DFT results

According to r2SCAN+rVV10, B3-type AlN with cation-site occupancies of 16.7% Ga and 16.7% Lu (zero stress, one Al₃₂Ga₈Lu₈N₄₈ special quasirandom structure (SQS)) has a mean Bader charge of Al of 2.49 e, a mean Bader charge of Lu of 1.91 e, a mean Bader charge of Ga of 1.60 e and a mean Bader charge of N of -2.24 e. At the r2SCAN on HSE06 geometries level, a substitutional Si impurity at the Al site neighboring a substitutional Hf impurity at the Al site (Si_Al–Hf_Al) in α-Al₂O₃ (charge +1, spin 1/2, about C3 symmetry, nucleus: Hf with 6 O at 2.04 to 2.07 Å, part of the defect, 2.7 Å from the atom with the most spin) (remark: this charge is never the stable one; the isotropic part lacks core polarization) shows an isotropic ¹⁷⁷Hf hyperfine coupling a of -5.01 MHz and an axial ¹⁷⁷Hf hyperfine coupling b (A∥ = a + 2b) of 3.98 MHz. According to DFT (r2SCAN), vanadium interstitial migration in molybdenum silicide MoSi₂ in I4/mmm, No. 139 (remark: not checked against measurements) has a migration barrier (within the (001) plane) of 0.83 eV and a migration barrier (in all three dimensions) of 2.29 eV. According to DFT (r2SCAN), a N interstitial neighboring a substitutional Ti impurity at the Hf site (Nᵢ–Ti_Hf) in monoclinic HfO₂ (total magnetization (μB): 0 for q = +3, 1 for q = +2, metastable minimum for q = +2) (remark: it has rearranged away from the named sites; this method missed its lab check) has a transition level above valence band (+3/+2) of 2.74 eV and a transition level below conduction band (+3/+2) of 1.85 eV. According to r2SCAN+rVV10 with HSE06 band edges, a substitutional P impurity at the Cd site (P_Cd) in zinc-blende CdTe (remark: a further charge may be stable) has a highest stable charge of 1 e and a lowest stable charge of 0.00 e. According to RPBE on r2SCAN+rVV10 geometries, a shorted FeCAP made of (001)-oriented Pca21 Hf₀.₅Zr₀.₅O₂ and (111)-oriented, titanium-terminated TiN electrodes (8 cation planes thick, ordered alloy, rock-salt TiN strained to fit the film, abrupt single-domain model, polarization counted from cubic fluorite, with Al in place of the metal of the electrode's first plane at its top interface) (remark: not checked against measurements; electrons in the film probably pin an interface's barrier) has a difference between the polarities in the two interfaces' mean electron barrier (polarized up minus down) of 0.03 eV. At the r2SCAN on r2SCAN+rVV10 geometries level, a C atom (in CH3; bonded to 3 H, and to Si of the surface) of reacted AlHMe2 (split into CH4AlCl (with Cl from the slab, on Cl) and CH3 (on Si)) on Cl–Si(100)(2×1) with one Si–Cl bond per dimer atom (coverage 0.85 × 10¹⁴ cm⁻²) (remark: other products may be lower) shows a Bader charge of C (ground state) of -0.71 e, a Bader charge of C (with the core hole, counting its charge) of -1.45 e and an adsorbate's gain of Bader electrons with the core hole (which overstates the charge transfer) of 0.34. At the HSE06 on r2SCAN geometries level, an O atom (bonded to 1 In and 2 Ga; 3.97 Å from the defect) at an O vacancy (charge 0; the missing O was bonded to 1 In and 2 Ga; nearest metals In at 1.4 Å, Ga at 1.8 Å, Ga at 2.3 Å, In at 3.5 Å and In at 3.5 Å) in a-InGaZnO (In:Ga:Zn = 3:1:1) (remark: such values missed their lab check; a learned potential made the glass; it may ionize in a larger cell) shows a quadrupole coupling C_Q of ¹⁷O of 4.24 MHz.